First-principles data

CsLiTeCl6 (P312)
functional: PBEsol+D3
mean atomic volume: 31 Å³/atom

AsSeCl (P21/m)
functional: rVV10
mean atomic volume: 25 Å³/atom

triclinic PbInCuTe₃Se (P1)
functional: r2SCAN meta-GGA
remark: without LO-TO splitting
maximum zone-center phonon frequency (no LO-TO splitting): 190 cm⁻¹

rhombohedral Sn₂Ge₃SeTe₄ (R3m)
functional: revPBE0+SOC
theoretical band-gap energy: 0.9 eV

tetragonal IrRuSc₂ (P4/mmm)
functional: r2SCAN+SOC
remark: doubtful
electronic density of states near the Fermi level (within about 0.2 eV): 0.432 states/eV per atom
mean Fermi speed: 6.336 10⁵ m/s

tetragonal Al₂MgTe₄ (I422)
functional: DFT (PBEsol)
mean atomic volume: 29 Å³/atom

orthorhombic Mo₃Nb₂Hf (Amm2), cell parameters taken from TiNb₂Mo₃
functional: HSE12s
electronic density of states near the Fermi level (within about 0.2 eV): 0.756 states/eV per atom

BiTe2 (C2/m)
functional: HSE06 hybrid DFT
mean atomic volume: 36 Å³/atom

In3N2P (P3m1)
functional: DFT (PBEsol)
electronic density of states near the Fermi level (within about 0.4 eV): 0.076 states/eV per atom

rhombohedral PbSrF₄ (R3̄m)
functional: HSE06 hybrid DFT
theoretical direct band gap: 6.356 eV

cubic perovskite RuBaO₃ (Pm3̄m)
functional: PBEsol+SOC
remark: doubtful
electronic density of states near the Fermi level (within about 0.2 eV): 0.708 states/eV per atom
largest single-site spin moment (m_max): 0.740 μ_B

hexagonal ZnBaGe (P6₃/mmc)
functional: r2SCAN meta-GGA
formation energy from the elements: -0.6 eV/atom

CuAu-ordered Ga₀.₅Al₀.₅N, +2.25% shear deformation between [100] and [001]
functional: r2SCAN meta-GGA
average nearest-neighbor distance ⟨d_NN⟩: 1.900 Å
minimum distance from Ga to its nearest neighbors: 1.942 Å
d_max from Ga to its first coordination shell: 1.961 Å

monoclinic CdZn₂BeSeTe₃ (Pm), pressurized to 2 GPa
functional: DFT (PBEsol)
remark: without LO-TO splitting
maximum zone-center phonon frequency (no LO-TO splitting): 487 cm⁻¹

Mg2Cd2STe3 (Cm), -2.4% biaxial strain in the (001) plane
functional: PET-MAD-S 1.6 (machine-learned potential)
mean atomic volume: 31 Å³/atom

cubic ZnCu₃O₄ (P4̄3m)
functional: LDA+U
theoretical band-gap energy: 0.0 eV

HgPb2Sn2Te5 (Imm2)
functional: DFT (PBEsol)
formation energy from the elements: -0.3 eV/atom

tetragonal K₄H₃F (I4/mmm)
functional: SevenNet-0 (machine-learned potential)
mean atomic volume: 22 Å³/atom

orthorhombic HgTi (Pmma)
functional: r2SCAN+SOC
electronic density of states near the Fermi level (within about 0.2 eV): 0.488 states/eV per atom
largest single-site spin moment (m_max): 1.080 μ_B
max. abs. orbital moment on a single atom: 0.016 μ_B

monoclinic ZnCu₂SiSSe₃ (Cm), (001) biaxial strain, ε = +1.6%
functional: r2SCAN+D3(BJ)
strain energy: 2.861 meV/atom
mean biaxial stress (tension positive): 1.421 GPa

orthorhombic AlInGaZr (Pmmm)
functional: PET-MAD-S 1.6 (machine-learned potential)
remark: doubtful: it relaxed to a cell whose proportions differ from the given one's by over 8%
lowest zone-center optical phonon frequency (negative if imaginary): 114.7 cm⁻¹

BaSrTe2 (R3m)
functional: DFT-LDA
electron band mass: 0.50 m₀

hexagonal LiSrSi (P6₃/mmc)
functional: PET-OMat-S (machine-learned potential)
compression modulus: 30 GPa

monoclinic ordered PbSe₀.₅S₁.₅ (Pm)
functional: r2SCAN meta-GGA
formation energy from the elements: -0.4 eV/atom